Computed values

When a complex of Zr-site Si and Zr-site Si (Si_Zr–Si_Zr) in m-ZrO2 (-1 charge state, S = 1/2, symmetry close to C1) is calculated with PBEsol on HSE06 geometries (remark: this charge is never the stable one), the total net spin on oxygen atoms is 0.32 electrons, the total net spin on silicon atoms is 0.01 electrons and the total net spin on zirconium atoms is 0.66 electrons.